Simulation summary

Crystal; Case; Theory; Remark; Bader charge on the reacting Zr in the TS [e]; Bader charge on the reacting O in the TS [e]; Bader charge on the reacting C in the TS [e]; Bader charge on the reacting I in the TS [e]
bare monoclinic ZrO2(-111); etch step CF3I(g) → CF3 (on 1 O and 1 Zr) + I (on 2 Zr) (CF3I breaking its C-I bond), 1.33 nm² cell; r2SCAN+rVV10; charges from the smooth valence density; 2.62; -1.10; 1.98; -0.26